Ba2VO4 (No. 139), ε_biax = +3% in the (100) plane by DFT-HSE06 => volume 16 Å³/atom